[r2SCAN+U] MnNbO4 (I41md): formation enthalpy = -2.58 eV/atom
[r2SCAN+U] WNiSiO6 (#9): formation enthalpy = -2.25 eV/atom
[r2SCAN+U] Zn2Ti2O5 (P2/m): formation enthalpy = -2.31 eV/atom
[r2SCAN+rVV10] K2TiO3 (Cmcm): formation enthalpy = -2.70 eV/atom [experimental value: formation enthalpy = -1610 kJ/mol, or -2.781 eV/atom]
[r²SCAN] NiBaC (#139): formation enthalpy = 0.01 eV/atom
[r²SCAN] Mo3N4 (C2/m): formation enthalpy = -0.55 eV/atom
[HSE06] AlGaZnAs2Se (#156): formation enthalpy = -0.63 eV/atom
[r2SCAN+rVV10] CdSe (#211): formation enthalpy = -0.48 eV/atom [experimental value: CdSe (hexagonal, P63mc): formation enthalpy = -144.8 kJ/mol, or -0.7504 eV/atom (298 K)]
[r2SCAN+rVV10] IrRuTeO6 (#149): formation enthalpy = -0.91 eV/atom
[r2SCAN+rVV10] SnZnSb2 (#51): formation enthalpy = -0.05 eV/atom
[r²SCAN] WInO3 (#2): formation enthalpy = -1.88 eV/atom
[r2SCAN+rVV10] InZnTe (#156): formation enthalpy = -0.28 eV/atom
[HSE06] MgCaAsI (#164): formation enthalpy = -1.34 eV/atom
[r2SCAN+rVV10] SnVAs2 (#11): formation enthalpy = -0.33 eV/atom
[r²SCAN] Co4Si3 (R-3c), no spin: formation enthalpy = -0.23 eV/atom
[r²SCAN] Al2N (#156): formation enthalpy = -0.96 eV/atom
[r²SCAN] WZn2O5 (#2), ISPIN = 1: formation enthalpy = -1.95 eV/atom
[HSE06+D3] MoSbO5 (#2): formation enthalpy = -1.61 eV/atom
[r²SCAN] PtAgC (P-1): formation enthalpy = 0.04 eV/atom
[r2SCAN+U] Sr6LaCuAl4Os4O24 (P1): formation enthalpy = -2.59 eV/atom
[r²SCAN] CuRuFeMnTi2 (#99): formation enthalpy = -0.35 eV/atom
[HSE06] BiSrNaO4 (#91): formation enthalpy = -1.61 eV/atom
[r²SCAN] ZnTa2N4 (R-3): formation enthalpy = -0.93 eV/atom
[r2SCAN+rVV10] Pt3P4 (#14), ISPIN = 1: formation enthalpy = -0.64 eV/atom
[r²SCAN] HfCuO3 (#4): formation enthalpy = -2.53 eV/atom
[r²SCAN] Zr3InN5 (#12): formation enthalpy = -1.34 eV/atom
[r²SCAN] TaTiBa2O6 (#123): formation enthalpy = -3.32 eV/atom
[r²SCAN] GaAuSiO5 (#63): formation enthalpy = -1.72 eV/atom
[r²SCAN] CaNiAu5As3 (P21/c): formation enthalpy = -0.31 eV/atom
[r²SCAN] simple cubic BiBaO3: formation enthalpy = -1.97 eV/atom
[r2SCAN+rVV10] Sn3AlInN4 (#7): formation enthalpy = -0.33 eV/atom
[r²SCAN] TiSc2Si (#86): formation enthalpy = -0.42 eV/atom